First-principles data

rubidium protactinium vanadium oxide (RbPaVO₅) [C2/c] was studied in HSE06, where its computed E_gap equals 2.23 eV.